DFT results

ZrW2 on AlSb(001) | DFT-r2SCAN | specific interfacial energy 0.70 J/m^2
Si(001) covered by Zr3Ir | DFT-r2SCAN | specific interfacial energy -0.35 J/m^2